Crystal	System	Method	Remark	Result
amorphous In-Ga-Zn-O (In:Ga:Zn = 4:2:3)	O atom (bonded to 1 In, 1 Ga and 1 Zn; 3.05 Å from the defect) at an O vacancy holding one H (charge -1; as H on metal; the missing O was bonded to 2 In and 2 Zn; nearest metals Zn at 1.8 Å, Zn at 1.9 Å, In at 2.1 Å, In at 2.5 Å and Zn at 3.6 Å)	HSE06 on r2SCAN geometries	such values missed their lab check; a learned potential made the glass; it may ionize in a larger cell; metals trap two of the electrons, and in HSE06 such forms are almost never as stable as charge +1	C_Q (e²qQ/h) of ¹⁷O 4.74 MHz
a-Ga2O3	O atom (bonded to 4 Ga; to 3 Ga without the defect; 3.40 Å from the defect) at an O vacancy (charge +2; the missing O was bonded to 3 Ga; nearest metals Ga at 2.1 Å, Ga at 2.4 Å, Ga at 3.0 Å, Ga at 3.2 Å and Ga at 3.5 Å)	LAK on r2SCAN geometries	such values missed their lab check; a learned potential made the glass; the structure isn't a minimum in HSE06; includes a lasting rearrangement of the glass	C_Q (e²qQ/h) of ¹⁷O 3.60 MHz
a-InGaZnO4	O atom (bonded to 1 In and 2 Ga; 3.58 Å from the defect) at interstitial H (charge +1; as a hydroxyl; nearest metals Zn at 2.2 Å, Ga at 2.3 Å, In at 2.4 Å, In at 2.6 Å and Zn at 2.7 Å)	LAK on r2SCAN geometries	such values missed their lab check; a learned potential made the glass	C_Q (e²qQ/h) of ¹⁷O 3.29 MHz
amorphous In-Ga-Zn oxide (In:Ga:Zn = 2:2:1)	O atom (bonded to 3 In and 1 Ga; 2.94 Å from the defect) at interstitial H (charge +1; as a hydroxyl; nearest metals Ga at 2.3 Å, Ga at 2.5 Å, Ga at 2.5 Å, In at 2.6 Å and Zn at 3.0 Å)	LAK on r2SCAN geometries	such values missed their lab check; a learned potential made the glass	C_Q (e²qQ/h) of ¹⁷O 2.43 MHz
amorphous Ga-Zn oxide (Ga:Zn = 1:1)	O atom (bonded to 1 Ga and 2 Zn at 1.80 to 1.93 Å) (the higher in coupling of 2 such), defect-free, quenched sample 1	HSE06 on r2SCAN geometries	such values missed their lab check; a learned potential made the glass	C_Q (e²qQ/h) of ¹⁷O 5.91 MHz
amorphous InZnO_x (In/Zn = 1/3)	O atom (bonded to 1 In and 3 Zn; 2.91 Å from the defect) at an O vacancy holding two H (charge 0; as two H on metals; the missing O was bonded to 2 In and 2 Zn; nearest metals Zn at 1.9 Å, Zn at 2.3 Å, In at 2.4 Å, In at 2.6 Å and Zn at 2.7 Å)	LAK on r2SCAN geometries	such values missed their lab check; a learned potential made the glass; includes a lasting rearrangement of the glass; the sign means little, as η is near 1	C_Q (e²qQ/h) of ¹⁷O 1.90 MHz
amorphous In-Ga-Zn-O (In:Ga:Zn = 2:1:1)	O atom (bonded to 2 In and 1 Ga; 3.85 Å from the defect) at an O vacancy holding one H (charge -1; as H on metal; the missing O was bonded to 1 In, 1 Ga and 1 Zn; nearest metals In at 2.2 Å, In at 2.6 Å, Ga at 3.3 Å, Zn at 3.6 Å and Ga at 3.8 Å)	DFT-r2SCAN	such values missed their lab check; a learned potential made the glass; it may ionize in a larger cell; metals trap two of the electrons, and in HSE06 such forms are almost never as stable as charge +1; includes a lasting rearrangement of the glass	C_Q (e²qQ/h) of ¹⁷O 4.85 MHz; quadrupole asymmetry parameter η 0.52
amorphous GaZnO_x (Ga/Zn = 2/1)	O atom (bonded to 2 Ga and 2 Zn; 3.50 Å from the defect) at an O vacancy (charge +2; the missing O was bonded to 3 Ga; nearest metals Ga at 2.4 Å, Ga at 2.5 Å, Ga at 2.6 Å, Ga at 2.8 Å and Zn at 3.0 Å)	LAK on r2SCAN geometries	such values missed their lab check; a learned potential made the glass; includes a lasting rearrangement of the glass	C_Q (e²qQ/h) of ¹⁷O -2.95 MHz